Computed values

Crystal  Space group  Case  Theory  Remark  Result  experiment
YFeGa3Ge  I4mm  -  PBE  -  cell length a 4.244 Å; length of lattice vector c 24.05 Å  -
Ti3Ga  P4/mmm  -  r2SCAN  -  mean density of states in a window of roughly ±0.2 eV centred on E_F 1.151 states/eV per atom; mean carrier speed at the Fermi energy 2.835 10⁵ m/s  -
Sn2Ge2SeTe3  -  2D form, +0.8% in-plane biaxial strain  rev-vdW-DF2  doubtful  electron affinity 3.8 eV  -
ordered Si0.5Sn0.5  Fmmm  -  rSCAN  -  volume per atom 28 Å³/atom  -
TiPt2Pd  P4mm  -  MACE-MPA-0 (machine-learned potential)  -  elastic modulus C44 77.31 GPa; ν_VRH 0.368; polycrystalline P-wave velocity 4.411 km s⁻¹; transverse acoustic velocity v_T in polycrystalline form 2.016 km s⁻¹; Debye temperature from elastic constants 271.5 K  -
Pb2TiSnO6  Fm-3m  -  PBE  without LO-TO splitting  top zone-centre optical mode 765 1/cm  -
Hg3CdS2Te2  P4/mmm  -  SCAN  doubtful: it includes the strain energy of another functional's geometry  ΔH_f -0.1 eV per atom  -
HfPtS4  P2/m  +1.6% biaxial strain in the (100) plane  GW (G0W0 from LDA)  doubtful: the step to a band edge, which was taken from another method's bands, may not hold here  theoretical energy gap 1.2 eV  -
BaSrTi2O6  P4/mmm  -  PBE  -  volume per atom 13 Å³/atom  -
Sr2TiRuO6  P4/mmm  P = 2 GPa  PBEsol  doubtful  net spin moment 0.1 μB per atom  -
GeSi3C3Sn  P3m1  -0.8% strain applied along the [11-20] axis  PBE+D3(BJ)  -  mean density of states in a window of roughly ±0.2 eV centred on E_F 0.125 states/eV per atom; strain energy per atom 0.628 meV/atom; uniaxial stress (+ tensile, − compressive) -1.550 GPa  -
ordered W0.25Mo0.75Se2  P-6m2  -  rVV10  -  orientationally averaged effective hole mass (harmonic average) 1.037 m_e  -
Sn2Pt2S7Se  Cm  +3% uniaxial strain along [100], other dimensions held  r²SCAN+D3(BJ)  -  orientationally averaged effective hole mass (harmonic average) 1.183 m_e; strain energy per atom 1.716 meV/atom; uniaxial stress (+ tensile, − compressive) 0.900 GPa  -
beta-cuprous bromide  -  -  PBE+D3(BJ)  -  elastic modulus C33 79.83 GPa; elastic modulus C44 8.40 GPa; ν_VRH 0.408; polycrystalline P-wave velocity 3.478 km s⁻¹; transverse acoustic velocity v_T in polycrystalline form 1.370 km s⁻¹; Debye temperature from elastic constants 163.9 K  CuBr (F-43m): longitudinal speed of sound = 3.33 km/s (single crystal, low temperature, resonant Brillouin scattering), Debye temperature = 207 K (300 K)
zirconium(IV) sulfide  -  2D form, +1.5% uniaxial strain along the shortest lattice vector  PBE  without LO-TO splitting  top zone-centre optical mode 329 1/cm  -
ordered Bi2Se1.5Te1.5  -  2D form  PBE  -  electron affinity 4.8 eV  -